Simulation summary

| Compound | Space group | Case | Theory | Remark | Result | measured |
|---|---|---|---|---|---|---|
| In₃GaAl₂N₆ | P3m1, #156 | - | PET-OMat-S (machine-learned potential) | - | stiffness matrix element C44 64.31 GPa | - |
| SnGeSi6 | R3m | - | GFN1-xTB (tight binding) | - | stiffness matrix element C44 35.35 GPa; ν_VRH 0.305; Vickers hardness (empirical model) 5.571 GPa; polycrystalline longitudinal sound velocity 6.394 km/s; polycrystalline transverse sound velocity 3.387 km/s; Debye temperature derived from elastic moduli 395.0 K | - |
| TaNbSe₈ | P422, #89 | - | PET-MAD-S 1.6 (machine-learned potential) | - | stiffness matrix element C44 26.78 GPa | - |
| Nb₄MoCN₄ | R3m, #160 | - | PET-OMat-S (machine-learned potential) | - | stiffness matrix element C44 133.5 GPa; ν_VRH 0.344; polycrystalline longitudinal sound velocity 6.535 km/s; polycrystalline transverse sound velocity 3.184 km/s; Debye temperature derived from elastic moduli 478.4 K | - |
| MnVP₂ | P3̄m1, #164 | - | MACE-MPA-0 (machine-learned potential) | - | stiffness matrix element C44 203.5 GPa; ν_VRH 0.235; polycrystalline longitudinal sound velocity 7.236 km/s; polycrystalline transverse sound velocity 4.258 km/s; Debye temperature derived from elastic moduli 602.2 K | - |
| InGaP₂ | P3m1, #156 | - | GFN1-xTB (tight binding) | - | stiffness matrix element C44 26.36 GPa | - |
| Ga₂PSb | P4̄m2, #115 | lattice parameters set to In₂PSb values | SevenNet-0 (machine-learned potential) | - | stiffness matrix element C44 14.22 GPa; ν_VRH -0.017; polycrystalline longitudinal sound velocity 2.653 km/s; polycrystalline transverse sound velocity 1.892 km/s; Debye temperature derived from elastic moduli 193.5 K | - |
| Cd₂SSe | P4/mmm, #123 | - | GGA-PBEsol | - | stiffness matrix element C44 28.40 GPa | - |
| Mg3ZnSe4 | P-43m | - | GGA-PBEsol | - | stiffness matrix element C44 24.59 GPa; ν_VRH 0.349; polycrystalline longitudinal sound velocity 4.452 km/s; polycrystalline transverse sound velocity 2.145 km/s; Debye temperature derived from elastic moduli 244.9 K | - |
| Ga₂AlAsSb₂ | P3m1, #156 | - | GGA-PBEsol | doubtful | stiffness matrix element C44 28.71 GPa; ν_VRH 0.287; Vickers hardness (empirical model) 4.211 GPa; polycrystalline longitudinal sound velocity 4.313 km/s; polycrystalline transverse sound velocity 2.359 km/s; Debye temperature derived from elastic moduli 261.8 K | - |
| β-SiC | - | - | optB88-vdW | - | stiffness matrix element C44 248.1 GPa; ν_VRH 0.145; Vickers hardness (empirical model) 29.54 GPa; polycrystalline longitudinal sound velocity 12.18 km/s; polycrystalline transverse sound velocity 7.845 km/s; Debye temperature derived from elastic moduli 1172 K | C44 = 256 GPa (β, single crystal, 298 K), Poisson's ratio = 0.181 (cubic, polycrystal, 293 K), microindentation hardness = 25.5 GPa (β), longitudinal speed of sound = 11.2 km/s (cubic), Debye temperature = 1200 K (3C); SiC (phase not stated): transverse speed of sound = 7.27 km/s (approximate) |
| In2PSb | P-4m2 | - | GGA-PBE | doubtful | stiffness matrix element C44 29.49 GPa; ν_VRH 0.292; Vickers hardness (empirical model) 3.336 GPa; polycrystalline longitudinal sound velocity 3.845 km/s; polycrystalline transverse sound velocity 2.085 km/s; Debye temperature derived from elastic moduli 219.9 K | - |
| LaMn₄Ga₈ | I4/mmm, #139 | - | PET-OMat-S (machine-learned potential) | - | stiffness matrix element C44 47.06 GPa; ν_VRH 0.232; polycrystalline longitudinal sound velocity 4.388 km/s; polycrystalline transverse sound velocity 2.593 km/s; Debye temperature derived from elastic moduli 338.8 K | - |
| ZrTiO₂ | P6̄, #174 | - | SevenNet-l3i5 (machine-learned potential) | - | stiffness matrix element C44 107.7 GPa; ν_VRH 0.317; polycrystalline longitudinal sound velocity 7.115 km/s; polycrystalline transverse sound velocity 3.686 km/s; Debye temperature derived from elastic moduli 543.5 K | - |
| SrCa₂F₆ | P3̄m1, #164 | - | SevenNet-l3i5 (machine-learned potential) | - | stiffness matrix element C44 40.07 GPa; ν_VRH 0.308; polycrystalline longitudinal sound velocity 5.878 km/s; polycrystalline transverse sound velocity 3.095 km/s; Debye temperature derived from elastic moduli 418.8 K | - |
| In₂TeSe | R3m, #160 | - | LDA | doubtful | stiffness matrix element C44 9.98 GPa; ν_VRH 0.280 | - |